{"compound": "ZnInGa2As3Te", "space_group": "Pc", "method": "HSE06 with spin-orbit coupling", "CB-edge spin splitting Δc from HSE06 [meV]": 0.000, "linear spin-splitting coefficient at the conduction band minimum (HSE06) [eV Å]": 0.05, "proportion of Rashba-type spin texture at the CB edge calculated with HSE06 [%]": 84, "HSE06 single-axis weight of the spin polarisation at the bottom of the conduction band [%]": 86, "HSE06-calculated overall uniaxial share of spin polarisation at the conduction band edge [%]": 86, "valley splitting energy at the top of the valence band with the HSE06 hybrid functional [meV]": 0.000}